PBEsol at r2SCAN's lattice run on diamond cubic silicon (space group Fd-3m), O_{i}-N_{i} pair, charge -1, Cs symmetry, local vibrational mode: the 3rd highest of 5, mainly a stretch of Si-N finished: ω_harm (64-site cell, 1 k-point) = 772 1/cm
r2SCAN+rVV10 run on α-cristobalite SiO2(101) slab bearing 4.9 single silanols (≡Si-OH) per square nanometer of surface, band of the N-C stretch of CH3 bonded to N (mixed with the skeletal bend at Hf bonded to three N and two O; N-C stretch of CH2 bonded to C and N; one mode per cell) at the reacting site after the step O-H* + Hf(NEtMe)4 → O-Hf(NEtMe)3* + HNEtMe, 1.6 nm² cell (remark: such values missed their lab check in r2SCAN+rVV10; the product may have lower forms) finished: harmonic frequency = 1149 1/cm